According to r2SCAN, Ge1 Pa3 (I$\bar{4}$2m) has a magnetic moment per atom of 0.00 μ_B/atom.
At the LDA level, Al7 Pd16 Ta6 (Fm$\bar{3}$m) shows a magnetic moment per atom of 0.00 μ_B/atom.
According to HSE06, Ag1 B1 Be1 Cd1 S4 (I$\bar{4}$) has a calculated electronic band gap of 3.21 eV.
According to HSE06, Ag1 Li3 Sr2 Te4 (P$\bar{3}$m1) has a calculated minimum vertical gap between the valence and conduction bands of 2.62 eV and a calculated SOC-corrected band gap of 2.34 eV.
At the HSE06 level, Li2 S8 Sn2 Zn3 (P$\bar{4}$) shows a calculated electronic band gap of 2.75 eV.
At the HSE06 level, Cl36 Mn1 Na18 V5 (P$\bar{1}$) shows a calculated electronic band gap of 1.86 eV.
According to r2SCAN, Pd1 Pt1 Si2 (P2$_{1}$/m) has a magnetic moment per atom of 0.00 μ_B/atom.
At the r2SCAN level, Pt1 Ta4 Zn2 (I4/mmm) shows an E$_{f}$ of -0.07 eV/atom.
According to HSE06, Ba3 Cu2 F3 Li1 S1 Se2 (Pmmn) has a magnetic moment per atom of 0.00 μ_B/atom.
At the r2SCAN level, CaRhO3 (C2/m) shows an E$_{f}$ of -1.79 eV/atom.
At the r2SCAN, averaged at 300 K, over all directions level, LiZnAlS3 (P21) shows an average effective mass of holes of 1.64 m0.
According to r2SCAN, Li1 O4 V3 (Pm$\bar{3}$m) has a cell volume per atom of 9.1 Å3/atom.
At the r2SCAN level, Al4 B4 O14 Pb1 Sr1 (R$\bar{3}$) shows a magnetic moment per atom of 0.00 μ_B/atom.
According to r2SCAN, Hf2 In3 Sc3 (P6$_{3}$/mcm) has a ρ$_{calc}$ of 7.43 g/cc, an energy above the convex hull of competing phases of 81 meV atom⁻¹, a cohesive energy E$_{c}$ of 4.34 eV/atom and a DOS at E$_{F}$ of 0.95 per eV per atom.
At the r2SCAN+rVV10 level, In2 Li4 Mg1 Se4 Si1 Te4 (P$\bar{4}$2m) shows a ρ$_{calc}$ of 4.28 g/cc, an energy above the convex hull of competing phases of 47 meV atom⁻¹ and a cohesive energy E$_{c}$ of 3.34 eV/atom.
At the r2SCAN level, Cs2Sc6S9 (P-31m) shows a ρ$_{calc}$ of 3.35 g/cc, an energy above the convex hull of competing phases of 5 meV atom⁻¹, a cohesive energy E$_{c}$ of 5.17 eV/atom and a DOS at E$_{F}$ of 0.30 per eV per atom.